DFT results

enargite-type Cu3SbS4, copper-site chromium (CrCu) (site 1 of 2), 1 in every 12 substituted | DFT-PBEsol | DOS within ~0.4 eV of EF 0.419 states/eV per atom
triclinic Hf8C3N3 [P-1, No. 2], neutral hafnium vacancy (VHf) (site 2 of 5), supercell size: 28 atoms | r2SCAN+SOC | DOS within ~0.4 eV of EF 0.355 states/eV per atom
SrRh2B2 [Fddd], Ta substituting for Sr, 1 in 8 | DFT-HSE06 | DOS within ~0.4 eV of EF 0.255 states/eV per atom
MnB3 [C2/m] | DFT-PBEsol | DOS within ~0.4 eV of EF 0.350 states/eV per atom | spin polarization near the Fermi level -2.37 % | arithmetic mean of the Voigt and Reuss shear moduli 165.4 GPa | polycrystalline Young's modulus (Hill) 414.1 GPa | largest local magnetic moment (spin contribution) 0.843 Bohr magnetons | Voigt-Reuss-Hill Poisson ratio ν_VRH 0.252
V13Pd3 [Amm2], neutral V vacancy (site 3 of 7), 32-atom cell | HISS | DOS within ~0.4 eV of EF 0.744 states/eV per atom
rhombohedral SnRe3S4Te4 [R3m, No. 160], sulfur-site phosphorus (PS) (next to 3 Re), 1 in every 16 substituted | vdW-DF2 | DOS within ~0.4 eV of EF 0.440 states/eV per atom
rhombohedral silver gallium telluride [R3m, No. 160] | DFT-r2SCAN (remark: doubtful: the average over energy may be far from the value at the Fermi level itself, and can even change the other way) | DOS within ~0.4 eV of EF 0.231 states/eV per atom
hexagonal ZrHf3N4 [P63/mmc, No. 194], hafnium-site bismuth (BiHf) (site 1 of 2), 16.7% Bi-doped | DFT-r2SCAN | DOS within ~0.4 eV of EF 0.200 states/eV per atom
Mg2Sc2Ir4B [I4/mmm] | vdW-DF | DOS within ~0.4 eV of EF 0.283 states/eV per atom
V3Mo5N8 [P-3m1], neutral V-on-Mo antisite (site 2 of 3), 32-atom cell | r2SCAN+SOC | DOS within ~0.4 eV of EF 0.480 states/eV per atom
rhombohedral ScHCl [R-3m, No. 166], neutral chlorine vacancy (VCl), supercell size: 24 atoms | r2SCAN+D3(BJ)-ATM | DOS within ~0.4 eV of EF 0.201 states/eV per atom
CoAl6Si2 [P-62m], Ge substituting for Si, 16.7% Ge | DFT-PBEsol | DOS within ~0.4 eV of EF 0.262 states/eV per atom
rhombohedral Au3Ni3Te8 [R-3m, No. 166] | DFT-r2SCAN | DOS within ~0.4 eV of EF 0.611 states/eV per atom
hexagonal SnRh2Y [P63/mmc, No. 194], neutral tin vacancy (VSn), supercell size: 32 atoms | DFT-PBEsol | DOS within ~0.4 eV of EF 0.766 states/eV per atom
Rh8Pt3 [C2/m], Fe substituting for Rh (site 1 of 4), 1 in 24 | DFT-PBEsol | DOS within ~0.4 eV of EF 1.431 states/eV per atom | spin polarization near the Fermi level 2.14 % | total spin moment per cell 3.494 Bohr magnetons | largest local magnetic moment (spin contribution) 3.025 Bohr magnetons
hexagonal Nb2ZrHfN4 [P-6m2, No. 187] | DFT-HSE06 | DOS within ~0.4 eV of EF 0.301 states/eV per atom
monoclinic Cu6Ni6La [C2/m, No. 12], neutral copper vacancy (VCu) (site 3 of 3), supercell size: 26 atoms | DFT-PBEsol | DOS within ~0.4 eV of EF 0.890 states/eV per atom
monoclinic Al7Cu2NiPt2 [Cm, No. 8] | DFT-HSE06 | DOS within ~0.4 eV of EF 0.335 states/eV per atom
Cu4Ge2SeSTe4 [Cm] | DFT-PBEsol | DOS within ~0.4 eV of EF 0.297 states/eV per atom | energy relative to the composition-weighted average of Cu2GeSeTe2 and Cu2GeSTe2 in their Imm2 forms 1.277 meV/atom
4Ha-tantalum diselenide, tantalum-site ruthenium (RuTa) (site 1 of 3), 1 in every 16 substituted | DFT-r2SCAN (remark: doubtful: the cells may differ in a second way, such as a distortion that only some of them made, so their differences needn't come from the stated change) | DOS within ~0.4 eV of EF 0.485 states/eV per atom
Ru2CoNi3Al6 [P3m1], neutral Al-on-Ru antisite (next to 8 Al, 3 Ni and 3 Ru), 48-atom cell | optB86b-vdW | DOS within ~0.4 eV of EF 0.440 states/eV per atom
tetragonal BiInMg2 [P4/mmm, No. 123] | rev-vdW-DF2 | DOS within ~0.4 eV of EF 0.396 states/eV per atom
trigonal Sn4TaS7Se3 [P3m1, No. 156], neutral sulfur self-interstitial (S_i), supercell size: 45 atoms | r2SCAN-L | DOS within ~0.4 eV of EF 0.170 states/eV per atom
trigonal WNbHfC3 [P3m1, No. 156], hafnium-site scandium (ScHf), 1 in every 4 substituted | r2SCAN+D3(BJ)-ATM | DOS within ~0.4 eV of EF 0.259 states/eV per atom
Ti4Ni7Ge6 [Im-3m], Zn substituting for Ni (6-fold site), 1 in 14 | vdW-DF3-opt1 | DOS within ~0.4 eV of EF 0.873 states/eV per atom
orthorhombic RuSb (010) surface [Pnma, No. 62], film 3.8 angstroms in thickness | DFT-HSE06 | DOS within ~0.4 eV of EF 0.808 states/eV per atom
cubic Co4HfSc [F-43m, No. 216] | HSE12s | DOS within ~0.4 eV of EF 0.747 states/eV per atom
Ba4Ag2O [P21/m] | DFT-PBEsol | DOS within ~0.4 eV of EF 0.711 states/eV per atom
hexagonal MoNbSi [P-62m, No. 189] | HISS | DOS within ~0.4 eV of EF 0.282 states/eV per atom
hexagonal ZnCaGe [P63/mmc, No. 194], neutral zinc-on-germanium antisite defect (ZnGe), supercell size: 24 atoms | DFT (LDA) | DOS within ~0.4 eV of EF 0.292 states/eV per atom
orthorhombic Sn3GaAg4Sr2 [C222, No. 21] | r2SCAN-L | DOS within ~0.4 eV of EF 0.461 states/eV per atom
orthorhombic CuSrO2 [Cmcm, No. 63], oxygen-site bromine (BrO) (3-fold site), 1 in every 16 substituted | DFT-r2SCAN | DOS within ~0.4 eV of EF 0.196 states/eV per atom